DFT results

Task: estimate the DFT (r2SCAN) result for iodine-site tellurium in a sheet of I₂NbS₂ (Te doping level: 25%).
Answer: calculated widest gap near the Fermi level 0.835 eV and calculated gap between filled and empty levels 0.322 eV

Task: estimate the DFT-PBE result for a 2D slab of Se₅Sn₃Te (remark: doubtful).
Answer: ionization energy 5.91 eV

Q: What does DFT-PBE give for neutral hydrogen at an interstitial site in Cs₄F₁₂IrPt (space group P3̄m1) (36-site supercell, all Δμ = 0 relative to the elemental phases)?
A: The formation energy is 0.03 eV.

Task: estimate the DFT-PBE result for chlorine-site selenium in a sheet of chromium(III) oxychloride (CrOCl) (Se doping level: 25%).
Answer: net spin moment of the cell 11 μB and largest spin moment on one atom 2.753 μB